DFT results

compound  theory  remark  result
junction between Ba₀.₅Pb₀.₅Hf₀.₇₅Sn₀.₂₅O₃ and lead hafnate (substrate: Ba₀.₅Pb₀.₅Hf₀.₇₅Sn₀.₂₅O₃(001))  a dielectric-dependent hybrid + spin-orbit coupling  this method failed a lab check: barrier for electrons  CBO (PbHfO₃ − Ba₀.₅Pb₀.₅Hf₀.₇₅Sn₀.₂₅O₃) -0.712 eV
junction between Al₀.₄₃₇₅In₀.₅₆₂₅P and aluminum arsenide (substrate: AlAs(001))  HSE06 + spin-orbit coupling  -  CBO (AlAs − Al0.4375In0.5625P) -0.069 eV; VBO (Al0.4375In0.5625P − AlAs) -0.137 eV; calculated energy gap of Al0.4375In0.5625P 2.198 eV; calculated energy gap of AlAs 1.992 eV
Al0.8125Ga0.1875P/Al0.0625Ga0.9375P on Al0.625Ga0.375P(001)  HSE06 + spin-orbit coupling  -  CBO (Al₀.₀₆₂₅Ga₀.₉₃₇₅P − Al₀.₈₁₂₅Ga₀.₁₈₇₅P) 0.415 eV; VBO (Al₀.₈₁₂₅Ga₀.₁₈₇₅P − Al₀.₀₆₂₅Ga₀.₉₃₇₅P) -0.464 eV; calculated energy gap of Al₀.₈₁₂₅Ga₀.₁₈₇₅P 2.239 eV; calculated energy gap of Al₀.₀₆₂₅Ga₀.₉₃₇₅P 2.191 eV
junction between aluminum phosphide and Al₀.₈₁₂₅In₀.₁₈₇₅As (substrate: GaAs(110))  HSE06 + spin-orbit coupling  -  CBO (Al0.8125In0.1875As − AlP) 0.298 eV; VBO (AlP − Al0.8125In0.1875As) -0.568 eV; calculated energy gap of AlP 2.049 eV; calculated energy gap of Al0.8125In0.1875As 1.779 eV